Calculations on Ni(CH3C(O)CHC(CH2)O) adsorbed on Ni/Si-terminated NiSi(111) with rev-vdW-DF2 yield an intra-adsorbate Ni–O bond length of 1.91 angstrom.